Computed values

Calculations on Mg3Au2Al (space group Ibam, #72) with DFT (r2SCAN) yield a number of electrons in occupied 5d states per Au atom of 9.7, a mean energy of the filled gold 5d states measured from the Fermi level of -5.48 eV, a number of electrons in occupied 3p states per Al atom of 2.9 and a mean energy of the filled aluminum 3p states measured from the Fermi level of -3.90 eV.
Calculations on C11H10Cl2CuIN2S2 (space group P-1, #2) with r2SCAN+rVV10 yield a number of electrons in occupied 2p states per N atom of 3.2, a mean energy of the filled nitrogen 2p states measured from the valence band edge of -5.70 eV, a number of electrons in occupied 1s states per H atom of 0.6, a mean energy of the filled hydrogen 1s states measured from the valence band edge of -7.25 eV, a number of electrons in occupied 3d states per Cu atom of 9.8 and a mean energy of the filled copper 3d states measured from the valence band edge of -1.04 eV.
With DFT (r2SCAN), we obtain for Ba2GaF8 (space group P-1, #2) a number of electrons in occupied 2p states per F atom of 5.7 and a mean energy of the filled fluorine 2p states measured from the Fermi level of -1.50 eV.
With DFT (r2SCAN), we obtain for YNi3P2 (space group C2/m, #12) a number of electrons in occupied 4d states per Y atom of 2.4, a mean energy of the filled yttrium 4d states measured from the Fermi level of -3.53 eV, a number of electrons in occupied 3d states per Ni atom of 8.9, a mean energy of the filled nickel 3d states measured from the Fermi level of -2.35 eV, a number of electrons in occupied 3p states per P atom of 3.8 and a mean energy of the filled phosphorus 3p states measured from the Fermi level of -4.98 eV.
Calculations on BaAg2SiTe3Se (space group P1, #1) with r2SCAN+rVV10 yield a number of electrons in occupied 4d states per Ag atom of 9.9, a mean energy of the filled silver 4d states measured from the valence band edge of -4.71 eV, a number of electrons in occupied 5p states per Ba atom of 6.0, a mean energy of the filled barium 5p states measured from the valence band edge of -14.26 eV, a number of electrons in occupied 3p states per Si atom of 2.4 and a number of electrons in occupied 5s states per Te atom of 1.8.
Calculations on La5B4N9 (space group Pbcm, #57) with DFT (r2SCAN) yield a number of electrons in occupied 5d states per La atom of 1.3, a mean energy of the filled lanthanum 5d states measured from the valence band edge of -2.67 eV, a number of electrons in occupied 4f states per La atom of 0.2, a mean energy of the filled lanthanum 4f states measured from the valence band edge of -1.77 eV, a number of electrons in occupied 2p states per B atom of 1.2 and a mean energy of the filled boron 2p states measured from the valence band edge of -4.47 eV.
With DFT (r2SCAN), we obtain for EuCuSeF (space group P4/nmm, #129) a number of electrons in occupied 5d states per Eu atom of 0.9, a mean energy of the filled europium 5d states measured from the valence band edge of -5.68 eV, a number of electrons in occupied 4f states per Eu atom of 7.0, a mean energy of the filled europium 4f states measured from the valence band edge of -0.13 eV, a number of electrons in occupied 3d states per Cu atom of 9.8 and a mean energy of the filled copper 3d states measured from the valence band edge of -3.36 eV.
With r2SCAN+U, we obtain for Co4InO8 (space group C2/m, #12) a number of electrons in occupied 3d states per Co atom of 7.1, a mean energy of the filled cobalt 3d states measured from the valence band edge of -2.74 eV, a number of electrons in occupied 5s states per In atom of 0.6, a mean energy of the filled indium 5s states measured from the valence band edge of -5.57 eV, a number of electrons in occupied 5p states per In atom of 0.6 and a mean energy of the filled indium 5p states measured from the valence band edge of -4.83 eV.
With DFT (r2SCAN), we obtain for Au3GeSb (space group C2/m, #12) a number of electrons in occupied 5d states per Au atom of 9.7, a mean energy of the filled gold 5d states measured from the Fermi level of -4.65 eV, a number of electrons in occupied 4s states per Ge atom of 1.7, a mean energy of the filled germanium 4s states measured from the Fermi level of -8.24 eV, a number of electrons in occupied 4p states per Ge atom of 2.7 and a mean energy of the filled germanium 4p states measured from the Fermi level of -3.62 eV.
With DFT (r2SCAN), we obtain for GdHoO2Se (space group P3m1, #156) a number of electrons in occupied 2p states per O atom of 4.9, a mean energy of the filled oxygen 2p states measured from the valence band edge of -3.37 eV, a number of electrons in occupied 4p states per Se atom of 4.7 and a mean energy of the filled selenium 4p states measured from the valence band edge of -1.80 eV.
Calculations on AgPdSn2F11 (space group C2/m, #12) with DFT (r2SCAN) yield a number of electrons in occupied 5p states per Sn atom of 0.6, a mean energy of the filled tin 5p states measured from the valence band edge of -6.40 eV, a number of electrons in occupied 2p states per F atom of 5.6 and a mean energy of the filled fluorine 2p states measured from the valence band edge of -4.69 eV.
Calculations on La3Mg3Ir2Pd (space group P-62m, #189) with DFT (r2SCAN) yield a number of electrons in occupied 4d states per Pd atom of 9.5 and a mean energy of the filled palladium 4d states measured from the Fermi level of -3.33 eV.
Calculations on FeRh6Al5 (space group Cmmm, #65) with DFT (r2SCAN) yield a number of electrons in occupied 3d states per Fe atom of 6.4, a mean energy of the filled iron 3d states measured from the Fermi level of -4.14 eV, a number of electrons in occupied 4d states per Rh atom of 8.5, a mean energy of the filled rhodium 4d states measured from the Fermi level of -3.42 eV, a number of electrons in occupied 3p states per Al atom of 2.1 and a mean energy of the filled aluminum 3p states measured from the Fermi level of -4.64 eV.
With DFT (r2SCAN), we obtain for Ti2MnCo3 (space group Cmmm, #65) a number of electrons in occupied 3d states per Ti atom of 3.0, a mean energy of the filled titanium 3d states measured from the Fermi level of -2.45 eV, a number of electrons in occupied 3d states per Mn atom of 5.7, a mean energy of the filled manganese 3d states measured from the Fermi level of -2.63 eV, a number of electrons in occupied 3d states per Co atom of 7.8 and a mean energy of the filled cobalt 3d states measured from the Fermi level of -2.43 eV.
With r2SCAN+rVV10, we obtain for C12H12BiCl3N2 (space group P-1, #2) a number of electrons in occupied 2p states per N atom of 3.6, a mean energy of the filled nitrogen 2p states measured from the valence band edge of -4.34 eV, a number of electrons in occupied 1s states per H atom of 0.7, a mean energy of the filled hydrogen 1s states measured from the valence band edge of -5.35 eV, a number of electrons in occupied 2p states per C atom of 2.9 and a mean energy of the filled carbon 2p states measured from the valence band edge of -4.64 eV.
Calculations on BaRh2AsP (space group Cmcm, #63) with DFT (r2SCAN) yield a number of electrons in occupied 4p states per As atom of 3.9, a mean energy of the filled arsenic 4p states measured from the Fermi level of -4.06 eV, a number of electrons in occupied 3p states per P atom of 3.7 and a mean energy of the filled phosphorus 3p states measured from the Fermi level of -4.67 eV.
Calculations on La2YPd2 (space group P4/mbm, #127) with DFT (r2SCAN) yield a number of electrons in occupied 4d states per Pd atom of 9.2 and a mean energy of the filled palladium 4d states measured from the Fermi level of -3.43 eV.
Calculations on BaPbCu2F8 (space group I422, #97) with r2SCAN+U yield a number of electrons in occupied 5p states per Ba atom of 5.9, a mean energy of the filled barium 5p states measured from the valence band edge of -9.42 eV, a number of electrons in occupied 6s states per Pb atom of 1.9, a mean energy of the filled lead 6s states measured from the valence band edge of -4.08 eV, a number of electrons in occupied 6p states per Pb atom of 0.6 and a mean energy of the filled lead 6p states measured from the valence band edge of -3.33 eV.
With DFT (r2SCAN), we obtain for thorite (ThSiO4) a number of electrons in occupied 2p states per O atom of 4.9 and a mean energy of the filled oxygen 2p states measured from the valence band edge of -2.12 eV.
With r2SCAN+rVV10, we obtain for Sr2AuGaP (space group P21/m, #11) a number of electrons in occupied 5d states per Au atom of 9.7, a mean energy of the filled gold 5d states measured from the Fermi level of -5.15 eV, a number of electrons in occupied 4s states per Ga atom of 1.4, a mean energy of the filled gallium 4s states measured from the Fermi level of -6.72 eV, a number of electrons in occupied 4p states per Ga atom of 2.6 and a number of electrons in occupied 3p states per P atom of 4.6.
Calculations on Rb2KHfOF5 (space group I4mm, #107) with DFT (r2SCAN) yield a number of electrons in occupied 4p states per Rb atom of 6.0, a mean energy of the filled rubidium 4p states measured from the valence band edge of -9.21 eV, a number of electrons in occupied 3p states per K atom of 6.0, a mean energy of the filled potassium 3p states measured from the valence band edge of -10.82 eV, a number of electrons in occupied 5d states per Hf atom of 1.7 and a mean energy of the filled hafnium 5d states measured from the valence band edge of -3.05 eV.
Calculations on Sr3PtO6 (space group R-3, #148) with DFT (r2SCAN) yield a number of electrons in occupied 5d states per Pt atom of 7.0, a mean energy of the filled platinum 5d states measured from the Fermi level of -5.17 eV, a number of electrons in occupied 2p states per O atom of 5.1 and a mean energy of the filled oxygen 2p states measured from the Fermi level of -2.26 eV.
With r2SCAN+rVV10, we obtain for Ag3BiSe3 (space group R-3, #148) a number of electrons in occupied 4d states per Ag atom of 9.8, a mean energy of the filled silver 4d states measured from the valence band edge of -3.77 eV, a number of electrons in occupied 6s states per Bi atom of 2.0, a mean energy of the filled bismuth 6s states measured from the valence band edge of -10.48 eV, a number of electrons in occupied 6p states per Bi atom of 2.3 and a number of electrons in occupied 4p states per Se atom of 4.7.
Calculations on La6RuIrPt2 (space group R3, #146) with DFT (r2SCAN) yield a number of electrons in occupied 5d states per La atom of 2.0, a mean energy of the filled lanthanum 5d states measured from the Fermi level of -2.28 eV, a number of electrons in occupied 4f states per La atom of 0.2, a mean energy of the filled lanthanum 4f states measured from the Fermi level of -2.19 eV, a number of electrons in occupied 4d states per Ru atom of 7.5 and a mean energy of the filled ruthenium 4d states measured from the Fermi level of -1.91 eV.
With r2SCAN+rVV10, we obtain for CuSe6Br2 (space group P-1, #2) a number of electrons in occupied 3d states per Cu atom of 9.5, a mean energy of the filled copper 3d states measured from the valence band edge of -2.54 eV, a number of electrons in occupied 4p states per Se atom of 4.0, a mean energy of the filled selenium 4p states measured from the valence band edge of -3.19 eV, a number of electrons in occupied 4p states per Br atom of 5.5 and a mean energy of the filled bromine 4p states measured from the valence band edge of -2.34 eV.
With DFT (r2SCAN), we obtain for Ca2Au6GeSi (space group Pmmn) a number of electrons in occupied 5d states per Au atom of 9.7, a mean energy of the filled gold 5d states measured from the Fermi level of -5.07 eV, a number of electrons in occupied 4s states per Ge atom of 1.6, a mean energy of the filled germanium 4s states measured from the Fermi level of -8.88 eV, a number of electrons in occupied 4p states per Ge atom of 3.4 and a mean energy of the filled germanium 4p states measured from the Fermi level of -3.33 eV.
With r2SCAN+rVV10, we obtain for BaMg5Sb4 (space group P-3m1, #164) a number of electrons in occupied 5p states per Ba atom of 6.0, a mean energy of the filled barium 5p states measured from the valence band edge of -13.58 eV, a number of electrons in occupied 5s states per Sb atom of 1.8, a mean energy of the filled antimony 5s states measured from the valence band edge of -8.97 eV, a number of electrons in occupied 5p states per Sb atom of 5.0 and a mean energy of the filled antimony 5p states measured from the valence band edge of -2.05 eV.
Calculations on Pb3P6O6N8 (space group P-3, #147) with DFT (r2SCAN) yield a number of electrons in occupied 6s states per Pb atom of 2.0, a mean energy of the filled lead 6s states measured from the valence band edge of -6.17 eV, a number of electrons in occupied 6p states per Pb atom of 0.8, a mean energy of the filled lead 6p states measured from the valence band edge of -4.06 eV, a number of electrons in occupied 3p states per P atom of 1.3 and a mean energy of the filled phosphorus 3p states measured from the valence band edge of -6.82 eV.
Calculations on C8H10Cd2N4O10S (space group P-1, #2) with r2SCAN+rVV10 yield a number of electrons in occupied 2p states per N atom of 3.7, a mean energy of the filled nitrogen 2p states measured from the valence band edge of -4.82 eV, a number of electrons in occupied 1s states per H atom of 0.5, a mean energy of the filled hydrogen 1s states measured from the valence band edge of -7.03 eV, a number of electrons in occupied 3p states per S atom of 1.2 and a mean energy of the filled sulfur 3p states measured from the valence band edge of -6.19 eV.
With DFT (r2SCAN), we obtain for Ba5IrAg (space group C2/c, #15) a number of electrons in occupied 5p states per Ba atom of 6.0, a mean energy of the filled barium 5p states measured from the Fermi level of -14.39 eV, a number of electrons in occupied 5d states per Ir atom of 8.9, a mean energy of the filled iridium 5d states measured from the Fermi level of -2.05 eV, a number of electrons in occupied 4d states per Ag atom of 9.9 and a mean energy of the filled silver 4d states measured from the Fermi level of -4.91 eV.
Calculations on Y2Pd2Sn (space group Immm, #71) with DFT (r2SCAN) yield a number of electrons in occupied 4d states per Y atom of 1.9, a mean energy of the filled yttrium 4d states measured from the Fermi level of -2.53 eV, a number of electrons in occupied 4d states per Pd atom of 9.3, a mean energy of the filled palladium 4d states measured from the Fermi level of -3.56 eV, a number of electrons in occupied 5s states per Sn atom of 1.3 and a mean energy of the filled tin 5s states measured from the Fermi level of -8.00 eV.
With r2SCAN+rVV10, we obtain for K3NpSb2Se6 (space group C2/m, #12) a number of electrons in occupied 3p states per K atom of 6.0, a mean energy of the filled potassium 3p states measured from the valence band edge of -14.31 eV, a number of electrons in occupied 6d states per Np atom of 1.9, a number of electrons in occupied 5f states per Np atom of 4.2, a mean energy of the filled neptunium 5f states measured from the valence band edge of -0.31 eV and a number of electrons in occupied 5s states per Sb atom of 2.0.